Simulation summary

We ran PBEsol on a (010)-oriented Bi3Ba2 surface (Immm, No. 71) (slab thickness = 3.9 Å) and found that its mean NN distance is 3.278 Å, its height difference between the highest and lowest nuclei in the film is 2.869 Å and its closest atom–atom distance is 2.869 Å.